| Compound | Space group | Case | Functional | Remark | Result |
|---|---|---|---|---|---|
| Ta3S2 | I4/mmm | on the lattice of V3S2 | r²SCAN+D3(BJ) | - | average DOS within approximately ±0.2 eV of the Fermi level 0.469 states/eV per atom |
| AgInGa2 | Pmm2 | on the lattice of AgInSn2 | v2-sregTM | doubtful | average DOS within approximately ±0.2 eV of the Fermi level 0.527 states/eV per atom; average Fermi velocity 7.086 10⁵ m/s |
| Cs2SnCl5I | I4mm | on the lattice of Cs2GeCl5I | HSE | - | calculated direct band gap 2.820 eV |
| WSi | P213 | on the lattice of CrSi | MACE-MPA-0 (machine-learned potential) | - | lowest Γ-point phonon frequency excluding acoustic modes (imaginary reported as negative) 108.9 cm⁻¹ |
| BaPdZn2In | Imm2 | at 2 GPa | r²SCAN | - | volume per atom 22.7 Å3/atom |
| Li2HfZn3 | P4/mmm | - | PET-OMAD-S (machine-learned potential) | - | Voigt–Reuss–Hill shear modulus 28.93 GPa; aggregate Young's modulus Y (VRH) 73.52 GPa; c11 69.10 GPa; c12 51.95 GPa; c13 44.11 GPa; c33 64.71 GPa |
| RbBeAs | P-6m2 | - | r²SCAN | - | average electron effective mass 0.28 m_0 |
| CoNiCu | I4mm | - | EAM (force field) | - | incompressibility 157 GPa |
| MgMoAu2 | P4/mmm | - | PET-OMat-S (machine-learned potential) | - | Voigt–Reuss–Hill shear modulus 38.76 GPa; aggregate Young's modulus Y (VRH) 105.4 GPa; c11 158.0 GPa; c12 95.91 GPa; c13 118.5 GPa; c33 144.8 GPa |
| RbKIn2PbSn | Imm2 | - | r²SCAN+rVV10 | doubtful | average DOS within approximately ±0.4 eV of the Fermi level 0.218 states/eV per atom |
| K2TaNb5O16 | P1 | - | GGA-PBEsol | doubtful: the cell isn't fully relaxed | calculated direct band gap 3.015 eV |
| ordered Mg0.25Hg0.75S | I-42m | - | TASK | - | calculated band gap 1.49 eV |
| SrRh2GeAs | Fmm2 | - | r²SCAN | - | average DOS within approximately ±0.4 eV of the Fermi level 0.545 states/eV per atom; maximum zone-centre vibrational frequency of the computational cell 249.2 cm⁻¹ |
| FeIr4Ge3 | P4/mmm | - | GGA-PBEsol | - | average DOS within approximately ±0.2 eV of the Fermi level 0.919 states/eV per atom; near-E_F spin polarization -32.90 %; largest local spin magnetic moment μ_spin 2.880 μB |
| Pt2CuAl3 | P-3m1 | - | r²SCAN | - | average DOS within approximately ±0.2 eV of the Fermi level 0.205 states/eV per atom; Voigt–Reuss–Hill shear modulus 59.52 GPa; aggregate Young's modulus Y (VRH) 160.6 GPa; c11 285.8 GPa; c12 137.5 GPa; c13 111.4 GPa |
| MgCd2S2Te | P3m1 | - | SevenNet-l3i5 (machine-learned potential) | - | Voigt–Reuss–Hill shear modulus 15.30 GPa; aggregate Young's modulus Y (VRH) 41.18 GPa; c11 67.69 GPa; c12 33.99 GPa; c13 30.76 GPa; c33 74.60 GPa |
| TaBiO5 | P4/n | - | r²SCAN | - | calculated band gap 0.92 eV |
| ordered HgS0.6Te0.4 | I-4m2 | - | r²SCAN | without LO-TO splitting | highest Γ-point phonon frequency 242 cm⁻¹ |
| SrPb3O4 | Pm | - | r²SCAN+rVV10 | - | average electron effective mass 0.35 m_0 |
| MgZrPbO5 | P-1 | - | r²SCAN | - | calculated direct band gap 2.115 eV |
| LaTiPd2 | P4/mmm | on the lattice of LaScPd2 | HSE | - | calculated band gap 0.00 eV |
| MgZn2S3 | P3m1 | +1% biaxial strain in the (0001) plane | LDA | - | strain-induced change in total energy 1.777 meV per atom; average in-plane stress (σ_xx + σ_yy)/2 (tensile > 0) 1.432 GPa |
| Au2Pd | I4/mmm | - | HSE | - | calculated band gap 0.00 eV |
| FeRh3Al2 | P4/mmm | - | PBEsol+DMFT | - | maximum PM-phase persistent d-shell moment 2.962 μB; largest instantaneous d-electron local moment 3.089 μB |
| Ni3S | Cmcm | - | WC | - | average DOS within approximately ±0.2 eV of the Fermi level 0.910 states/eV per atom |
| Pb5SnTe6 | C2/m | - | SCAN+rVV10 | - | hole conductivity effective mass (directional harmonic mean) 0.086 m_0 |
| MgCd4Te5 | I-4 | - | B3LYP | - | calculated band gap 2.09 eV |
| ordered CaTe0.25Se0.75 | R-3m | - | GGA-PBEsol | - | ε(0) 12.3 |
| Sc3In3Ga2N8 | P2/m | - | r²SCAN | - | lattice parameter a 5.481 Å; lattice parameter b 6.375 Å; unit-cell edge length c 5.545 Å; volumetric mass density 6.661 g/cm³; mean nearest-neighbor separation 2.212 Å; lattice parameter β (conventional cell) 109.9 ° |
| TiMo3S4Te4 | P3m1 | -1% uniaxial strain along [11-20] | rVV10 | - | average DOS within approximately ±0.4 eV of the Fermi level 0.395 states/eV per atom; strain-induced change in total energy 0.552 meV per atom; σ (uniaxial, tension positive) -0.908 GPa |
| YIn3O6 | R3 | - | HLE16 | - | average ε_∞ 3.820; static refractive index n(0) averaged over directions 1.954; birefringence Δn (n_e − n_o) -0.053 |
| Co2Pt8ZnCd | I4/mmm | at 15 GPa | r²SCAN | - | lowest Γ-point phonon frequency excluding acoustic modes (imaginary reported as negative) 12.61 cm⁻¹ |